Calculated properties

Calculations on a neutral Si monovacancy (5-fold site) in Ca$_{2}$Pt$_{7}$GaSi$_{3}$ [I$\bar{4}$m2] (26-atom cell) with r2SCAN yield a near-Fermi-level density of states (DOS, window half-width ≈ 0.4 eV) of 0.374 states/eV per atom. Calculations on Pt$_{2}$Sn$_{3}$ [P6$_{3}$/mmc] with LDA yield a near-Fermi-level density of states (DOS, window half-width ≈ 0.4 eV) of 0.345 states/eV per atom. With PBEsol, we obtain for Ti2TaGe6 [C222] a near-Fermi-level density of states (DOS, window half-width ≈ 0.4 eV) of 0.345 states/eV per atom, a shear modulus (VRH average) of 110.4 GPa, a Young's modulus (Voigt–Reuss–Hill average) of 263.0 GPa, a Poisson's ratio (Hill) of 0.191, a polycrystalline longitudinal sound velocity of 5.847 km s⁻¹ and a transverse sound velocity v$_{t}$ of the polycrystalline aggregate of 3.614 km s⁻¹. Calculations on Zr2RuPtGe2 [Pmc2_1] with vdW-DF yield a near-Fermi-level density of states (DOS, window half-width ≈ 0.4 eV) of 0.606 states/eV per atom. With PBEsol, we obtain for Sr2Zn3Ga4Ge [P-4m2] a near-Fermi-level density of states (DOS, window half-width ≈ 0.4 eV) of 0.321 states/eV per atom. Calculations on a neutral Rh vacancy in Ru5Rh [C2/m] (36-atom cell) with PBEsol yield a near-Fermi-level density of states (DOS, window half-width ≈ 0.4 eV) of 0.910 states/eV per atom. Calculations on BaPdSnSi$_{2}$ [I4mm] with HSE06 yield a near-Fermi-level density of states (DOS, window half-width ≈ 0.4 eV) of 0.294 states/eV per atom. With r2SCAN+D3(BJ)-ATM, we obtain for a neutral Mo monovacancy (next to 2 Mo, 4 Nb and 2 Ta) in TaNb$_{2}$Mo$_{5}$ [I4/mmm] (32-atom cell) a near-Fermi-level density of states (DOS, window half-width ≈ 0.4 eV) of 0.656 states/eV per atom. Calculations on Sc$_{4}$Pt$_{2}$Zn [R$\bar{3}$m] with r2SCAN+SOC yield a near-Fermi-level density of states (DOS, window half-width ≈ 0.4 eV) of 0.613 states/eV per atom. With PBEsol, we obtain for La$_{2}$IrPd$_{3}$Ga$_{4}$ [P$\bar{4}$m2] a near-Fermi-level density of states (DOS, window half-width ≈ 0.4 eV) of 0.638 states/eV per atom. Calculations on NbSe$_{5}$ [Cmcm] with rVV10 (remark: doubtful) yield a near-Fermi-level density of states (DOS, window half-width ≈ 0.4 eV) of 0.446 states/eV per atom. With r2SCAN, we obtain for S substituting for P (next to 3 Hf and 3 Zr) in HfZr3Sb2P2 [P3m1] (1 in 8) a near-Fermi-level density of states (DOS, window half-width ≈ 0.4 eV) of 0.269 states/eV per atom. With mBEEF, we obtain for neutral antisite La on the Ga sublattice (12-fold site) in LaAuGa$_{5}$ [P4/mmm] (28-atom cell) a near-Fermi-level density of states (DOS, window half-width ≈ 0.4 eV) of 0.385 states/eV per atom. Calculations on substitutional Fe on the Cu site in Mg$_{3}$Y$_{3}$Cu$_{2}$Zn [P31m] (1 in 6) with r2SCAN yield a near-Fermi-level density of states (DOS, window half-width ≈ 0.4 eV) of 0.765 states/eV per atom. Calculations on Ti$_{2}$NbMo$_{3}$N$_{6}$ [R3] with vdW-DF3-opt2 yield a near-Fermi-level density of states (DOS, window half-width ≈ 0.4 eV) of 0.354 states/eV per atom. Calculations on a neutral Ca vacancy (next to 4 Ca and 12 Pd) in Ca3MgPd8 [P1] (36-atom cell) with MS0 yield a near-Fermi-level density of states (DOS, window half-width ≈ 0.4 eV) of 0.532 states/eV per atom. Calculations on PtNiGe [P4/nmm] with MGGAC yield a near-Fermi-level density of states (DOS, window half-width ≈ 0.4 eV) of 0.199 states/eV per atom. Calculations on a neutral H interstitial in CuGa$_{2}$Te$_{4}$ [I$\bar{4}$2m] (35-atom cell) with PBEsol yield a near-Fermi-level density of states (DOS, window half-width ≈ 0.4 eV) of 0.363 states/eV per atom. With vdW-DF3-opt1, we obtain for TaPt$_{2}$Se$_{5}$Te [Cm] a near-Fermi-level density of states (DOS, window half-width ≈ 0.4 eV) of 0.330 states/eV per atom. Calculations on Pt substituting for Ag (12-fold site) in Ag3Cu4 [I4/mmm] (1 in 15) with PBEsol yield a near-Fermi-level density of states (DOS, window half-width ≈ 0.4 eV) of 0.289 states/eV per atom. Calculations on a neutral Ag vacancy (site 1 of 3) in Ag5Al3 [C2/m] (24-atom cell) with HSE06 yield a near-Fermi-level density of states (DOS, window half-width ≈ 0.4 eV) of 0.217 states/eV per atom. Calculations on HfNb$_{4}$WC$_{4}$ [P$\bar{1}$] with PBEsol yield a near-Fermi-level density of states (DOS, window half-width ≈ 0.4 eV) of 0.420 states/eV per atom. Calculations on Mo substituting for Zr (7-fold site) in Zr3CoSi3 [C2/m] (1 in 18) with BLYP yield a near-Fermi-level density of states (DOS, window half-width ≈ 0.4 eV) of 0.569 states/eV per atom. With PBEsol, we obtain for a neutral Si monovacancy (site 2 of 3) in Sr$_{3}$La$_{3}$Si$_{4}$ [C2] (30-atom cell) a near-Fermi-level density of states (DOS, window half-width ≈ 0.4 eV) of 0.675 states/eV per atom.